Calculated properties

With r²SCAN ΔSCF on r²SCAN+rVV10 geometries, we obtain for a surface Hf atom (bonded to 6 O, and to O of the adsorbate; 2.3 Å below the adsorbate-free surface's top heavy atom; one of 2 alike) beside intact adsorbed MeCHO on amorphous HfO₂ with 6.7 OH groups/nm² (0.84 nm⁻² coverage) (remark: its lab check passed, but had no case like this; one small patch, and a learned potential made the glass; a bond of the surface opens; less sure for a transition metal in a compound) a core-level Hf 4f7/2 binding-energy shift (relative to the substrate's own line) of 0.43 eV, an initial-state part of the Hf 4f7/2 shift (relative to the substrate's own line) of 0.23 eV and a final-state (screening) part of the Hf 4f7/2 shift (relative to the substrate's own line) of 0.20 eV.